With PET-OMAD-S (machine-learned potential), we obtain for Nb2TiN3 (space group Cm) a V/N of 10.3 Å³/atom. With SCAN, we obtain for gamma-TiAl (space group P4/mmm) (+3.6% shear strain between [001] and [110]) a DOS within ~0.2 eV of EF of 0.782 states/eV per atom, a mean Fermi velocity ⟨vF⟩ of 4.090 10⁵ m/s, a strain energy Es of 8.406 meV/atom and a shear stress σs of 4.597 GPa.